Computed values

Crystal  Space group  Case  Theory  Result
HfMnIr2  Fm-3m  -  OFR2  DOS within ~0.2 eV of EF 0.299 states/eV per atom; average band velocity magnitude at EF 4.032 10⁵ m/s; spin polarization P close to the Fermi level 2.88 %; largest local spin magnetic moment μ_spin 3.926 Bohr magnetons
iron molybdenum fluoride (FeMoF6)  R-3, no. 148  with the lattice vectors of CuMoF6  r2SCAN meta-GGA  DOS within ~0.2 eV of EF 0.740 states/eV per atom; spin polarization P close to the Fermi level 7.49 %; largest local spin magnetic moment μ_spin 3.997 Bohr magnetons
Ta2SnS2Se4  P3m1, no. 156  -  DFT-LDA  DOS within ~0.2 eV of EF 0.575 states/eV per atom
intermetallic RuPt6Ni  P4/mmm, no. 123  -  MS0  DOS within ~0.2 eV of EF 1.114 states/eV per atom; spin polarization P close to the Fermi level -5.15 %; largest local spin magnetic moment μ_spin 0.986 Bohr magnetons
barium iridium platinum selenide (BaIrPtSe6)  P312, no. 149  -  LAK  DOS within ~0.2 eV of EF 0.777 states/eV per atom
intermetallic TaPt2  Fd-3m, no. 227  -  BLYP  DOS within ~0.2 eV of EF 1.040 states/eV per atom
gold silver indium antimonide (Au3AgIn3Sb2)  I-4m2, no. 119  (110)-plane biaxial strain: -3%  DFT (PBEsol)  DOS within ~0.2 eV of EF 0.286 states/eV per atom; ⟨σ∥⟩ (tension positive) -2.111 GPa
Sr2TiIrO6  C2/m  -  BEEF-vdW  DOS within ~0.2 eV of EF 0.458 states/eV per atom